Within DFT-PBEsol, the point defect Cd<sub>In</sub> in Ag<sub>2</sub>InSe<sub>2</sub>S in Cc, No. 9 (1 in 6) is found to have a density of states within about 0.4 eV of the Fermi energy of 0.528 states/eV per atom.

Within r2SCAN0, the point defect S<sub>Cl</sub> in Fr<sub>2</sub>SiCl<sub>6</sub> in Fm-3m, No. 225 (1 in 24) (remark: doubtful) is found to have a calculated max. energy gap near E<sub>F</sub> of 2.971 eV.